DFT results

CuAgSn in No. 129, keeping the CuInSn lattice by WC => density of states within about 0.2 eV of the Fermi level 0.437 states/eV per atom
ZrAl in No. 62 by PBEsol => density of states within about 0.2 eV of the Fermi level 0.488 states/eV per atom
Zr₂CAs in No. 194, keeping the Ti₂CAs lattice by r²SCAN => density of states within about 0.2 eV of the Fermi level 0.507 states/eV per atom
Hf2TiSe3Te3 in P3m1, at 1 GPa by HSE06+D3(BJ) => density of states within about 0.2 eV of the Fermi level 0.192 states/eV per atom
AgIn₂ in No. 225, keeping the CuIn₂ lattice by PBEsol => density of states within about 0.2 eV of the Fermi level 0.312 states/eV per atom, mean Fermi velocity 13.19 10⁵ m/s
Co2Al2Si in P-3m1, -2% uniaxial strain along [0001] by LDA => density of states within about 0.2 eV of the Fermi level 0.590 states/eV per atom, energy relative to the unstrained cell 4.760 meV/atom, uniaxial stress, positive in tension -6.211 GPa
CaRhP in No. 194, keeping the CaAuP lattice by r²SCAN => density of states within about 0.2 eV of the Fermi level 0.777 states/eV per atom, largest spin moment on one atom 0.000 μB
Ir2RhAl3 in Cmmm by OFR2 => density of states within about 0.2 eV of the Fermi level 0.326 states/eV per atom
ZrRuIr₆ in No. 123 by PBEsol => density of states within about 0.2 eV of the Fermi level 0.793 states/eV per atom, shear modulus (Hill average) 197.6 GPa, Young's modulus (Hill average) 493.1 GPa, elastic constant C11 590.5 GPa, elastic constant C12 140.9 GPa, elastic constant C13 235.6 GPa
B2 CoSi, +0.5% strain applied along the [001] axis by HSE12s => density of states within about 0.2 eV of the Fermi level 0.118 states/eV per atom, spin polarisation near the Fermi level 36.62 %, largest spin moment on one atom 1.195 μB, energy relative to the unstrained cell 0.090 meV/atom, uniaxial stress, positive in tension 0.696 GPa
In₄GeS₃ in No. 139 by HSE06 => density of states within about 0.2 eV of the Fermi level 0.229 states/eV per atom
Nb₅Cr in No. 65 by HSE06 => density of states within about 0.2 eV of the Fermi level 0.942 states/eV per atom